First-principles data

cubic ordered Ga₀.₂₅Al₀.₇₅P [P4̄3m], Ir-for-Ga substitution, atomically ordered alloy; r²SCAN (remark: this charge state isn't settled); nearest-neighbour distance d_NN of Ir (neighbour: P), charge 0 2.32 angstrom; off-centre displacement of the Ir atom at charge 0 0.00 angstrom